Computed values

## cobalt monosilicide [P213, #198], unsupported (100) film with a thickness of 2.41 nm, made, 44 atomic layers, both faces Co/Si-terminated and cut 0.87 Å above the next Co/Si layer
r2SCAN results
remark: this method missed its lab check on elements' work functions; magnetic here, unlike the bulk, perhaps spuriously
Φ: 4.52 eV

## zinc-blende gallium monophosphide, oxygen replacing phosphorus (O_P), charge -1
HSE06 results
remark: from a small supercell, whose images affect the defect strongly
shortest O–Ga distance around O (×4): 2.11 Å
harmonic oxygen–gallium stretch constant for the 4 closest gallium atoms: 1.9 eV/Å²

## ligand redistribution MoCl4(g) + SiH(CH3)3(g) → MoHCl3(g) + SiCl(CH3)3(g)
r2SCAN-D4//ωB97X-D3(BJ) results
remark: not checked against measurements
TS enthalpy relative to isolated reactants (triplet surface, T = 298 K): 66.5 kJ mol⁻¹

## In-Zn-O in the amorphous phase (In:Zn at. ratio 1:1), O atom (bonded to 3 In and 1 Zn at 1.90 to 2.32 Å), defect-free, quenched sample 2
HSE06 on r2SCAN geometries results
remark: such values missed their lab check; a learned potential made the glass
¹⁷O C_Q: 1.55 MHz

## gas-phase reaction B(GeH3)Cl2 → BCl2 + GeH3
r2SCAN-D4//PBE0-D3(BJ) results
remark: not checked against measurements
bond dissociation energy at 298 K (as an enthalpy): 311.4 kJ mol⁻¹

## an O vacancy near the interface of amorphous HfO2 on amorphous In3GaZn2O8, 2.9 Å into the amorphous In3GaZn2O8 from interface 1, total charge +2, reaction: H in the O vacancy + H on a nearby anion → the vacancy + H2
HISS results
remark: one path at one site in one model; not checked against measurements
forward reaction barrier: 0.91 eV
reverse barrier: 0.58 eV
reaction energy (negative = exothermic): 0.33 eV

## bimolecular gas-phase addition step SiH4 + OsO4 → OsH(O)3(SiH3O)
CCSD(T)//ωB97X-D3(BJ) results
remark: not checked against measurements; its basis overbinds saddles with such heavy atoms, so the barrier is probably too low
activation enthalpy at 298 K relative to the separated reactants on the singlet surface: 130.3 kJ mol⁻¹

## amorphous InGaZnO_x (In/Ga/Zn molar ratio 2/1/3), Ga atom (bonded to 4 O at 1.84 to 1.89 Å) (the lower in coupling of 2 such), defect-free, quenched sample 2
LAK on r2SCAN geometries results
remark: such values missed their lab check; a learned potential made the glass
⁷¹Ga quadrupolar coupling constant C_Q: -10.5 MHz

## entrance-channel complex of the gas-phase Zn(C2H5)2 + OH → Zn(CH3CH)(C2H5) + H2O abstraction, doublet
PBE0-D3(BJ)//ωB97X-D3(BJ) results
remark: not checked against measurements
enthalpy relative to the separated reactants at 298 K: -169.2 kJ mol⁻¹

## gas-phase electron-impact dissociative ionization e + N2H2 → NH⁺ + NH + 2e, parent molecule: diazene
r2SCAN-D4//ωB97X-D3(BJ) results
remark: a ground state's spin is unsure
reaction threshold energy from thermochemistry at 0 K: 18.54 eV

## 4H-carborundum [P63mc, #186], diffusion of interstitial zinc, path: the lowest for long-range travel within one plane, charge 0
r2SCAN results
remark: not checked against measurements
migration barrier: 0.87 eV

## C-type yttrium(III) oxide, phosphorus interstitial (P_i)
r2SCAN with HSE06 band edges results
remark: a lower state may be missing; such peaks were too low in GaN
PL peak position for radiative hole capture by the -1 charge state: 2.08 eV

## wurtzite zinc monoxide, magnesium replacing zinc (Mg_Zn), with the pure elements as reservoirs
rev-vdW-DF2 with HSE06 band edges results
remark: not checked against measurements
formation energy with the Fermi level at midgap: -2.51 eV
equilibrium charge state for a mid-gap Fermi level: 0.00 e

## SrNi2Ge [P63/mmc], (10-11) top surface, current along [-12-10], single crystal with fully diffuse surfaces
r2SCAN + a Boltzmann size-effect model results
remark: not checked against measurements; its bulk resistivity comes from a calculation that missed its lab check
295 K resistivity of a 5 nm-thick film: 15.9 μΩ-cm
295 K resistivity of a 10 nm-thick film: 11.8 μΩ-cm
295 K resistivity of a 20 nm-thick film: 9.69 μΩ-cm

## gaseous Ga(CF3)3, name: tris(trifluoromethyl)gallium
binary-encounter-Bethe (BEB) theory on Hartree-Fock orbitals with an ωB97M-V threshold results
remark: not checked against measurements
⟨σ_ion v⟩ for Maxwellian electrons at kT_e = 2 eV: 5.2e-17 m³/s
⟨σ_ion v⟩ for Maxwellian electrons at kT_e = 3 eV: 6.1e-16 m³/s
⟨σ_ion v⟩ for Maxwellian electrons at kT_e = 5 eV: 6.1e-15 m³/s
⟨σ_ion v⟩ for Maxwellian electrons at kT_e = 10 eV: 5.1e-14 m³/s

## isolated neutral Si–Bi atom pair, lowest electronic state found, head-on collision, by centre-of-mass energy
scalar-relativistic r2SCAN results
remark: not checked against measurements; lacks spin-orbit coupling, which matters here
distance of closest approach at 1 eV: 1.870 Å
distance of closest approach at 3 eV: 1.787 Å
distance of closest approach at 10 eV: 1.612 Å
distance of closest approach at 30 eV: 1.379 Å
distance of closest approach at 100 eV: 1.086 Å

## Mg3Co2Ga7 [C2/c, #15], r2SCAN structure, axes a < c < b
HSE06 + Boltzmann transport with a constant mean free path results
remark: not checked against measurements
three-axis average of the transverse orbital MR at a field-mean free path product of 100 T nm: 5.1 %
three-axis average of the transverse orbital MR at a field-mean free path product of 1000 T nm: 100 %
longitudinal Lorentz-force magnetoresistance Δρ/ρ_0 (three-axis mean, B × mean free path = 100 T nm): 2.9 %
longitudinal Lorentz-force magnetoresistance Δρ/ρ_0 (three-axis mean, B × mean free path = 1000 T nm): 46 %

## the reaction BOC(CH3)(CHC(CH3)(O))* → acac* + B* on Co(0001), acac: acetylacetonate
rev-vdW-DF2 results
remark: this method missed its lab check; only an estimate, as no saddle converged
activation barrier relative to the adsorbed reactant: 1.78 eV

## dissociation of adsorbed H2 into 2 adsorbed H atoms on Mo(110) at a F precoverage of 10.7 nm⁻², 1.12 nm² cell
harmonic transition-state theory on rev-vdW-DF2 results
remark: this method missed its lab check on clean surfaces' barriers; an adsorbed state may be short-lived; the layer has a lower arrangement that the search missed
log10 k_fwd (s⁻¹) at 200 °C: 10.6
log10 k_fwd (s⁻¹) at 300 °C: 11.0
log10 k_fwd (s⁻¹) at 400 °C: 11.3

## the gas-phase dissociation MnH(CO)3⁻ → Mn(CO)3⁻ + H
ωB97M-V//ωB97X-D3(BJ) results
remark: not checked against measurements; spin-contaminated; a ground state's spin is unsure
ΔE of dissociation at 0 K: 2.95 eV

## PtAl [P213, #198], free-standing [111] nanowire (d = 0.75 nm), 26 atoms per repeat, as Al13Pt13
r2SCAN results
remark: this method missed its lab check on elements' work functions; partly reconstructed from the ideal cut
Φ: 4.48 eV

## gas-phase dissociative electron attachment e⁻ + EtCOOH → CH2C(O)OH + CH3⁻, parent molecule: propionic acid
CCSD(T)//ωB97X-D3(BJ) results
remark: not checked against measurements
reaction threshold energy from thermochemistry at 0 K: 3.62 eV

## isolated neutral Ni–Zr atom pair, lowest electronic state found, positive if the Zr end is positive
scalar-relativistic r2SCAN results
μ at 1.2 Å separation: 3.42 D
μ at 1.3 Å separation: 3.83 D
μ at 1.4 Å separation: 3.73 D
μ at 1.5 Å separation: 1.61 D
μ at 1.6 Å separation: 1.66 D
μ at 1.8 Å separation: 1.74 D

## N vacancy near the interface of Si3N4 deposited on the polar faces of GaN, 3.7 Å into the amorphous Si3N4 from interface 1, the Ga face, (0001), of GaN against Si3N4, at a site bonded to 3 Si
r2SCAN results
remark: one site in one model; the defect moves or rebonds away from this site; includes a wider rearrangement of the stack; not converged with the cell's size; the same calculation in HSE06 missed its lab check
U_eff (q = 0): -0.22 eV

## (111) slab in vacuum with 5 cation layers cleaved from bulk cubic HfO2 (space group P-43m), with 2 H2O taken up on each face per 44 Å² cell
one-shot HSE06 on r2SCAN+rVV10 orbitals and geometries results
remark: the same calculation in r2SCAN+rVV10 missed its lab check; the film left that phase as it relaxed, and what it became depends on the search; the bare film was held to its symmetry
adsorption energy per H2O relative to the bare film (negative if favorable): -1.469 eV

## GeO2 on Ge(001) (model 2), O atom (bonded to 2 Ge at 1.74 Å with an angle of 118°; 4.6 Å into the amorphous GeO2 from the interface) in a stack
r2SCAN ΔSCF on HSE06 geometries results
remark: atoms' shifts narrowly missed their lab check; one small model of the interface
O 1s core-electron binding energy shift (ΔCEBE), with the a-GeO2 interior average set to zero: -0.02 eV

## CH3C(CH2)NH2 adsorbed on Cu(111)
rev-vdW-DF2 results
remark: this method missed its lab check on binding energies
ΔG of adsorption at 200 °C and a pressure of 10 Pa, harmonic adsorbate model: 0.39 eV
ΔG of adsorption at 300 °C and a pressure of 10 Pa, harmonic adsorbate model: 0.63 eV
ΔG of adsorption at 400 °C and a pressure of 10 Pa, harmonic adsorbate model: 0.87 eV

## O_i in a-In-Zn-O (In:Zn = 1:3), at a site where it rests at charge 0 as a peroxide ion, with O bonded to Zn at 2.06 Å, Zn at 2.06 Å, In at 2.40 Å, and O bonded to Zn at 1.96 Å, Zn at 2.16 Å, Zn at 2.24 Å, Fermi level at the conduction band minimum, against ½O2
HSE06 (relaxed in HSE06) results
remark: a learned potential made the glass; not checked against measurements, and a related check on crystals missed; one site in one model; includes a lasting rearrangement of the glass
E^f (q = -2): -0.61 eV

## F adsorbed on clean Ge(100)-p(2×2) with tilted dimers, 12.5 atoms/nm², reaction HF(g) → F(surface) + 1/2 H2(g), 1.28 nm² cell
RPBE//r2SCAN+rVV10 results
remark: r2SCAN+rVV10 missed its lab check on metals; a rebuilt layer, which a real surface needn't reach
mean differential reaction energy over the range from zero to this coverage: -0.35 eV

## isolated neutral S–Ir atom pair, lowest electronic state found, spin-unrestricted
scalar-relativistic LDA results
remark: unlike r2SCAN's
net number of unpaired spins at a separation of 1.1 Å: 1
net number of unpaired spins at a separation of 1.8 Å: 1

## interstitial H near the interfaces of HfO2 over SiO2 on Si(001), 6.5 Å into the Si from interface 1, the upper (001) face of Si against SiO2, bonded to 2 Si at charge +1, bonded to 1 Si at charge -1
TASK results
remark: one site in one model; its depth differs with its charge; the same calculation in HSE06 missed its lab check
U_eff (q = 0): -0.09 eV

## a-SiO2 with an OH site density of 4.1 sites/nm², reaction [CH3O3S]* + HfCp(NMe2)3 → NMe2* + [CH3O3S]Hf(C5H5)(NMe2)2 (HfCp(NMe2)3 = (cyclopentadienyl)tris(dimethylamido)hafnium) at a full inhibitor layer of methanesulfonic acid (bound by MeSO3H + OH* → CH3SO3* + H2O; 3.4 per nm²), less one molecule per cell,, 1.45 nm² cell
r2SCAN+rVV10 results
remark: not checked against measurements; one patch of a glass that a learned potential made; the slab has a lower form
transition-state level, with the zero of energy at the separated reactants: -0.10 eV
activation energy E_a referenced to the adsorbed state: 0.66 eV
ΔE_rxn (separated reactants → adsorbed products): -1.30 eV
reaction energy between isolated reactants and isolated products: -0.72 eV